Simulation summary

When Ga3SbAs4 [P3m1, no. 156] is calculated with SCAN, the density of states within about 0.2 eV of the Fermi energy is 0.290 states/eV per atom.
When Mo6IrRh [Pm-3] is calculated with AM05, the density of states within about 0.2 eV of the Fermi energy is 1.212 states/eV per atom.
When Mn2CoPt2Pd3 [Amm2, no. 38] (at 5 GPa) is calculated with r²SCAN, the density of states within about 0.2 eV of the Fermi energy is 0.478 states/eV per atom, the spin polarisation of the electronic states near the Fermi level is -16.83 % and the maximum spin magnetic moment on a single atom is 3.924 Bohr magnetons.
We ran GGA-PBEsol on PtCoNi4 [Pmmm] (on the lattice of MnCoNi4) and found that its density of states within about 0.2 eV of the Fermi energy is 1.168 states/eV per atom, its spin polarisation of the electronic states near the Fermi level is -65.86 % and its maximum spin magnetic moment on a single atom is 1.719 Bohr magnetons.
We ran BEEF-vdW on Cs2TaBr6 [Fm-3m] and found that its density of states within about 0.2 eV of the Fermi energy is 1.368 states/eV per atom, its arithmetic mean of the Voigt and Reuss shear moduli is 4.87 GPa, its Young's modulus (Voigt–Reuss–Hill average) is 12.50 GPa, its elastic stiffness c11 is 13.90 GPa, its elastic stiffness c12 is 7.53 GPa and its elastic stiffness c44 is 6.47 GPa.
When Al3PtCu [R3m, no. 160] (at 2.5 GPa) is calculated with GGA-PBEsol, the density of states within about 0.2 eV of the Fermi energy is 0.336 states/eV per atom.
We ran LDA on rutile-type tantalum dioxide (-3.6% biaxial strain in the (110) plane) and found that its density of states within about 0.2 eV of the Fermi energy is 0.335 states/eV per atom.
When Hf2Zr2C3O [R-3m, no. 166] is calculated with optB88-vdW, the density of states within about 0.2 eV of the Fermi energy is 0.312 states/eV per atom.
We ran LDA on ZnGa5 [Cmmm] and found that its density of states within about 0.2 eV of the Fermi energy is 0.351 states/eV per atom.
We ran HSE on W2Ru5Ir [Amm2, no. 38] and found that its density of states within about 0.2 eV of the Fermi energy is 0.598 states/eV per atom, its arithmetic mean of the Voigt and Reuss shear moduli is 217.1 GPa, its Young's modulus (Voigt–Reuss–Hill average) is 543.1 GPa, its Voigt-Reuss-Hill Poisson ratio ν_VRH is 0.251, its longitudinal wave speed c_L in a polycrystal is 6.400 km/s and its speed of sound (shear waves, polycrystal) is 3.691 km/s.
When NbNi2Si2 [I4/mmm, no. 139] is calculated with LDA, the density of states within about 0.2 eV of the Fermi energy is 0.562 states/eV per atom.
When BaIr [Cmcm] is calculated with GGA-PBEsol, the density of states within about 0.2 eV of the Fermi energy is 0.527 states/eV per atom and the relative energy vs. the R-3m polymorph is 43.67 meV atom⁻¹.
When MgLa2NiIn [P4/mmm, no. 123] (+1.5% shear strain between [110] and [001]) is calculated with HSE12s, the density of states within about 0.2 eV of the Fermi energy is 0.636 states/eV per atom, the ΔE vs. the undeformed cell is 0.496 meV atom⁻¹ and the shear stress τ is 0.370 GPa.
When a 2D form of ordered GeS1.5Te0.5 (-0.8% biaxial strain in its plane) is calculated with SCAN+rVV10, the density of states within about 0.2 eV of the Fermi energy is 0.222 states/eV per atom.
When W2AlC [P6_3/mmc, no. 194] is calculated with optB86b-vdW, the density of states within about 0.2 eV of the Fermi energy is 0.653 states/eV per atom.
We ran AM05 on epsilon-titanium monoxide (+0.75% biaxial strain in the (0001) plane) (remark: doubtful: the average over energy may be far from the value at the Fermi level itself, and can even change the other way) and found that its density of states within about 0.2 eV of the Fermi energy is 0.165 states/eV per atom.
We ran GGA-PBEsol on Pu2Co [P-62m, no. 189] (+3.6% biaxial strain in the (0001) plane) and found that its density of states within about 0.2 eV of the Fermi energy is 3.620 states/eV per atom, its spin polarisation of the electronic states near the Fermi level is 71.24 %, its maximum spin magnetic moment on a single atom is 4.823 Bohr magnetons, its ΔE vs. the undeformed cell is 5.182 meV atom⁻¹ and its mean in-plane stress σ_∥ (positive = tensile) is 0.730 GPa.
We ran r2SCAN-L on AgAu2Sb [Pmmm] and found that its density of states within about 0.2 eV of the Fermi energy is 0.350 states/eV per atom.
We ran v2-sregTM on FePt2Rh [I-4m2, no. 119] and found that its density of states within about 0.2 eV of the Fermi energy is 1.159 states/eV per atom, its average Fermi velocity is 2.743 10⁵ m/s, its spin polarisation of the electronic states near the Fermi level is 4.34 % and its maximum spin magnetic moment on a single atom is 3.102 Bohr magnetons.
When ZrCo3 [Pm-3m, no. 221] is calculated with r²SCAN, the density of states within about 0.2 eV of the Fermi energy is 0.994 states/eV per atom, the average Fermi velocity is 2.677 10⁵ m/s, the spin polarisation of the electronic states near the Fermi level is -92.32 %, the elastic stiffness c11 is 136.2 GPa, the elastic stiffness c12 is 202.1 GPa and the elastic stiffness c44 is 105.6 GPa.
We ran optPBE-vdW on Fe4Pt5Ni [P4/mmm, no. 123] (at 1.5 GPa) and found that its density of states within about 0.2 eV of the Fermi energy is 0.908 states/eV per atom, its spin polarisation of the electronic states near the Fermi level is -37.52 % and its maximum spin magnetic moment on a single atom is 2.884 Bohr magnetons.
When V2Cr3 [I4/mmm] is calculated with r²SCAN, the density of states within about 0.2 eV of the Fermi energy is 0.643 states/eV per atom.
When K2TiN2 [P-3m1, no. 164] is calculated with MS-PBEl, the density of states within about 0.2 eV of the Fermi energy is 0.463 states/eV per atom.
We ran HSE on PbGe3C2 [P3m1, no. 156] (remark: doubtful) and found that its density of states within about 0.2 eV of the Fermi energy is 0.098 states/eV per atom.
When MnCo [Pm-3m, no. 221] (+4.5% uniaxial strain along [001], other dimensions held) is calculated with LDA, the density of states within about 0.2 eV of the Fermi energy is 1.040 states/eV per atom, the average Fermi velocity is 2.843 10⁵ m/s, the spin polarisation of the electronic states near the Fermi level is 78.30 %, the maximum spin magnetic moment on a single atom is 2.574 Bohr magnetons, the magnetocrystalline anisotropy energy E_MCA (positive favors an easy axis) is 0.030 meV atom⁻¹ and the MAE per unit volume (positive for easy-axis anisotropy) is 0.435 MJ/m³.
When Fe2Pd3Pt2Ni [Amm2, no. 38] is calculated with GGA-PBEsol, the density of states within about 0.2 eV of the Fermi energy is 1.053 states/eV per atom, the spin polarisation of the electronic states near the Fermi level is -38.49 % and the maximum spin magnetic moment on a single atom is 2.921 Bohr magnetons.
When TaNb3B4 [Pm-3m] (-0.8% uniaxial strain along [110]) is calculated with GGA-PBEsol, the density of states within about 0.2 eV of the Fermi energy is 0.214 states/eV per atom, the ΔE vs. the undeformed cell is 0.881 meV atom⁻¹ and the uniaxial tensile stress (negative in compression) is -2.960 GPa.
When TaPd7 [Fm-3m] is calculated with optB86b-vdW, the density of states within about 0.2 eV of the Fermi energy is 0.836 states/eV per atom.
When NbRu2Zn [Fm-3m, no. 225] is calculated with LAK, the density of states within about 0.2 eV of the Fermi energy is 0.799 states/eV per atom and the average Fermi velocity is 3.844 10⁵ m/s.
When Ca2In6Cd [P-3m1, no. 164] is calculated with OFR2, the density of states within about 0.2 eV of the Fermi energy is 0.382 states/eV per atom.
We ran GGA-PBEsol on ScTa2In3 [Cmmm, no. 65] and found that its density of states within about 0.2 eV of the Fermi energy is 0.579 states/eV per atom.
When Ba5Mg [P-62m, no. 189] is calculated with HISS, the density of states within about 0.2 eV of the Fermi energy is 1.060 states/eV per atom, the arithmetic mean of the Voigt and Reuss shear moduli is 2.61 GPa, the Young's modulus (Voigt–Reuss–Hill average) is 7.12 GPa, the relative energy vs. the C2/m polymorph is 61.73 meV atom⁻¹ and the Voigt-Reuss-Hill Poisson ratio ν_VRH is 0.361.